Calculated properties

When Cm2O2S (space group P-3m1) is calculated with r2SCAN meta-GGA, the in-plane electron effective mass m*_ab is 1.2 m₀ and the effective electron mass in the c direction is 0.91 m₀.
When Ni2CrTi3(PO4)6 (space group R3) is calculated with r²SCAN+U, the effective electron mass in the c direction is 19 m₀.